Simulation summary

GaAlP2 (space group R3m) (+1.5% biaxial strain in the (0001) plane) was studied in PET-OMAD-S (machine-learned potential), where its energy relative to the unstrained cell equals 4.928 meV/atom and its mean in-plane stress, positive in tension equals 2.551 GPa.

Within PET-MAD-S 1.6 (machine-learned potential), Fr2BaSrF6 (space group Fm-3m) (+2% biaxial strain in the (111) plane, other dimensions held) is found to have an energy relative to the unstrained cell of 5.013 meV/atom and a mean in-plane stress, positive in tension of 1.581 GPa.

Within DFT-PBEsol, rhombohedral SrCO$_{3}$ (space group R3m, #160) (+1% uniaxial strain along [1-100]) is found to have an energy relative to the unstrained cell of 0.470 meV/atom and a uniaxial stress, positive in tension of 1.189 GPa.

Within GFN1-xTB (tight binding), orthorhombic Al$_{6}$PAs$_{5}$ (space group C222, #21) (-0.75% biaxial strain in the (001) plane) is found to have an energy relative to the unstrained cell of 0.637 meV/atom and a mean in-plane stress, positive in tension of -0.643 GPa.

rhombohedral Ca$_{2}$LaNbO$_{6}$ (space group R3, #146) (+1% biaxial strain in the (0001) plane) was studied in r2SCAN+rVV10, where its energy relative to the unstrained cell equals 2.222 meV/atom and its mean in-plane stress, positive in tension equals 2.493 GPa.

Within r2SCAN+D3(BJ), chalcostibite CuSbS$_{2}$ (+1.2% uniaxial strain along [100]) is found to have an energy relative to the unstrained cell of 0.952 meV/atom and a uniaxial stress, positive in tension of 1.239 GPa.

Within SevenNet-l3i5 (machine-learned potential), rhombohedral Y$_{2}$CrN (space group R$\bar{3}$m, #166) (-1.5% biaxial strain in the (0001) plane) is found to have an energy relative to the unstrained cell of 3.641 meV/atom and a mean in-plane stress, positive in tension of -1.990 GPa.

Within DFT (LDA), hexagonal Te$_{2}$Se (space group P6$_{3}$mc, #186) (+3% uniaxial strain along [1-100]) is found to have an energy relative to the unstrained cell of 3.784 meV/atom and a uniaxial stress, positive in tension of 1.459 GPa.

Within DFT (LDA), CsPbTlCl6 (space group P312) (+1% biaxial strain in the (11-20) plane) (remark: doubtful: it relaxed to a cell whose proportions differ from the given one's by over 8%) is found to have an energy relative to the unstrained cell of 0.071 meV/atom and a mean in-plane stress, positive in tension of 0.040 GPa.

Within MACE-MPA-0 (machine-learned potential), tetragonal Co$_{4}$Si (space group I4/m, #87) (-1.5% uniaxial strain along [001], other dimensions held) is found to have an energy relative to the unstrained cell of 2.372 meV/atom and a uniaxial stress, positive in tension of -4.859 GPa.

Within DFT-PBEsol, GaAl4N2P3 (space group I-4m2) (-3.6% biaxial strain in the (001) plane) is found to have an energy relative to the unstrained cell of 20.68 meV/atom and a mean in-plane stress, positive in tension of -6.061 GPa.

rhombohedral Ga$_{3}$AlAs$_{3}$Sb (space group R3m, #160) (+2.4% shear strain between [0001] and [1-100]) was studied in DFT (r2SCAN), where its energy relative to the unstrained cell equals 1.667 meV/atom and its shear stress equals 0.922 GPa.

Within r2SCAN+D3(BJ)-ATM, monoclinic Cu$_{2}$GeS$_{3}$ (+1.5% biaxial strain in the (001) plane) is found to have an energy relative to the unstrained cell of 4.303 meV/atom and a mean in-plane stress, positive in tension of 2.493 GPa.

Within MACE-MPA-0 (machine-learned potential), tetragonal PbGeTe$_{4}$ (space group I422, #97) (+1% biaxial strain in the (001) plane, other dimensions held) is found to have an energy relative to the unstrained cell of 1.796 meV/atom and a mean in-plane stress, positive in tension of 0.896 GPa.

Within DFT (LDA), tetragonal CdSiN$_{2}$ (space group I$\bar{4}$2d, #122) (+1.2% biaxial strain in the (001) plane) is found to have an energy relative to the unstrained cell of 2.288 meV/atom and a mean in-plane stress, positive in tension of 2.628 GPa.

HgZn4SSe4 (space group R3m) (+1% biaxial strain in the (10-10) plane, other dimensions held) was studied in MACE-MPA-0 (machine-learned potential), where its energy relative to the unstrained cell equals 1.926 meV/atom and its mean in-plane stress, positive in tension equals 1.240 GPa.

Within DFT (r2SCAN), hexagonal ZnS (space group P6$_{3}$mc, #186) (+0.5% uniaxial strain along [1-100]) is found to have an energy relative to the unstrained cell of 0.154 meV/atom and a uniaxial stress, positive in tension of 0.511 GPa.

Within OFR2, tetragonal MgSO$_{4}$ (space group I$\bar{4}$, #82) (+1% uniaxial strain along [001]) is found to have an energy relative to the unstrained cell of 0.062 meV/atom and a uniaxial stress, positive in tension of 0.100 GPa.

Within EAM (force field), L12 Pt$_{3}$Ag (space group Pm$\bar{3}$m, #221) (+1.6% uniaxial strain along [001], other dimensions held) is found to have an energy relative to the unstrained cell of 3.634 meV/atom and a uniaxial stress, positive in tension of 4.673 GPa.

Ag3NbS2TeSe (space group Cm) (-2% biaxial strain in the (001) plane) was studied in SevenNet-0 (machine-learned potential), where its energy relative to the unstrained cell equals 3.038 meV/atom and its mean in-plane stress, positive in tension equals -0.810 GPa.

tetragonal Mg$_{3}$BN$_{3}$ (space group P4/mmm, #123) (-2.4% uniaxial strain along [110]) was studied in rSCAN, where its energy relative to the unstrained cell equals 3.215 meV/atom and its uniaxial stress, positive in tension equals -4.061 GPa.

monoclinic Lu$_{2}$InSn$_{3}$O$_{6}$ (space group C2/m, #12) (-2% biaxial strain in the (010) plane) was studied in DFT-PBEsol (remark: doubtful), where its energy relative to the unstrained cell equals 9.339 meV/atom.

Within PET-OMat-S+D3(BJ) (machine-learned potential), trigonal SbS (space group P$\bar{3}$m1, #164) (+2.25% shear strain between [11-20] and [0001]) is found to have an energy relative to the unstrained cell of 0.804 meV/atom and a shear stress of 0.449 GPa.

Within DFT-PBEsol, monoclinic Sr$_{2}$HfPtO$_{6}$ (space group C2/m, #12) (+3% biaxial strain in the (001) plane, other dimensions held) is found to have an energy relative to the unstrained cell of 26.15 meV/atom and a mean in-plane stress, positive in tension of 10.27 GPa.

monoclinic Cu$_{3}$AsTe$_{2}$Se$_{2}$ (space group C2, #5) (+3% uniaxial strain along [001], other dimensions held) was studied in SevenNet-l3i5 (machine-learned potential), where its energy relative to the unstrained cell equals 4.800 meV/atom and its uniaxial stress, positive in tension equals 2.067 GPa.

Within DFT (r2SCAN), cubic In$_{4}$BiSb$_{3}$ (space group P$\bar{4}$3m, #215) (+1.6% uniaxial strain along [001]) is found to have an energy relative to the unstrained cell of 0.983 meV/atom and a uniaxial stress, positive in tension of 0.592 GPa.

Within TM, tetragonal GeSiC$_{2}$ (space group P$\bar{4}$m2, #115) (+2.4% biaxial strain in the (001) plane, other dimensions held) is found to have an energy relative to the unstrained cell of 17.38 meV/atom and a mean in-plane stress, positive in tension of 10.55 GPa.

tetragonal Si$_{2}$CGe (space group P$\bar{4}$m2, #115) (-1.5% uniaxial strain along [100]) was studied in GFN1-xTB (tight binding), where its energy relative to the unstrained cell equals 2.460 meV/atom and its uniaxial stress, positive in tension equals -3.131 GPa.

orthorhombic Ta$_{4}$Au (space group Fmmm, #69) (-1% biaxial strain in the (010) plane) was studied in EAM (force field) (remark: doubtful: it relaxed to a cell whose proportions differ from the given one's by over 8%), where its energy relative to the unstrained cell equals 2.999 meV/atom and its mean in-plane stress, positive in tension equals -2.683 GPa.

zincblende GaAs (+2% biaxial strain in the (110) plane, other dimensions held) was studied in Tersoff (force field), where its energy relative to the unstrained cell equals 9.334 meV/atom and its mean in-plane stress, positive in tension equals 3.174 GPa.

Within DFT (LDA), HfSe2 (space group R-3m) (-1.5% biaxial strain in the (0001) plane) is found to have an energy relative to the unstrained cell of 4.042 meV/atom and a mean in-plane stress, positive in tension of -1.834 GPa.

Ge5Si (space group I-4m2) (+1.6% biaxial strain in the (001) plane, other dimensions held) was studied in PET-MAD-S 1.6 (machine-learned potential), where its energy relative to the unstrained cell equals 5.262 meV/atom and its mean in-plane stress, positive in tension equals 2.267 GPa.